First-principles data

formula	space group	method	aggregate compressional wave velocity V<sub>P</sub> [km/s]	aggregate shear-wave velocity V<sub>S</sub> [km/s]	θ<sub>D</sub> from elastic constants [K]
SiGe5N8	R-3m	PET-OMat-S+D3(BJ) (machine-learned potential)	8.779	5.489	844.1
Zn4SeS3	P-43m	Stillinger-Weber (force field)	5.293	2.698	327.2
cubic Zn<sub>3</sub>CdO<sub>4</sub>	P-43m	DFT (r2SCAN)	5.454	2.284	328.8
cubic Cs<sub>3</sub>RbH<sub>4</sub>	Pm-3m	DFT (r2SCAN)	2.452	1.469	153.5
RuIrPtNiAl4	Pmmm	DFT (PBEsol)	5.673	2.976	420.7
In2Ga4PSbAs4	Pm	SevenNet-l3i5 (machine-learned potential)	4.178	2.310	258.4
tetragonal Na<sub>2</sub>Li<sub>4</sub>MnCl<sub>8</sub>	I4/mmm	DFT (PBE)	4.304	2.380	287.4
AlInGa4As6	C222	DFT (PBE)	4.715	2.750	312.4